Calculated properties

* Mo2GaKO8 in C2/c, monoclinic: r²SCAN shifted to the HSE06 gap onset of direct absorption at 1 per μm 5.48 eV, calculated onset above band gap 0.10 eV, onset of direct absorption at 10 per μm 5.63 eV, direct absorption at 589 nm 0.00 per μm, efficiency of an ideal solar cell 0.5 μm thick by direct absorption 0.0 %